At the DFT (LDA) level, BiSbTe4 in P-6m2 (remark: doubtful: it includes the strain energy of another functional's geometry) shows a ΔHf of 0.05 eV atom⁻¹.
At the SevenNet-0 (machine-learned potential) level, Ga2Al3As4P in R3m shows a ΔHf of -0.46 eV atom⁻¹.
According to MACE-MPA-0 (machine-learned potential), orthorhombic ordered Sn0.5Ge0.5Te2 in Cmmm (remark: doubtful: it relaxed to a cell whose proportions differ from the given one's by over 8%) has a ΔHf of 0.11 eV atom⁻¹.
At the DFT-PBEsol level, Ga6S7 in P21/m shows a ΔHf of -0.56 eV atom⁻¹.
According to MACE-MPA-0 (machine-learned potential), monoclinic MoRuN2 in C2/c (remark: doubtful: the cells may differ in a second way, such as a distortion that only some of them made, so their differences needn't come from the stated change) has a ΔHf of 0.06 eV atom⁻¹.
At the optB88-vdW level, InGaS2 in P-6m2 shows a ΔHf of -0.78 eV atom⁻¹.
According to DFT-PBE, LiCu3Al4O8 in C2 (remark: doubtful: it includes the strain energy of another functional's geometry) has a ΔHf of -2.04 eV atom⁻¹.
At the rev-vdW-DF2 level, W4STe7 in Pm shows a ΔHf of -0.15 eV atom⁻¹.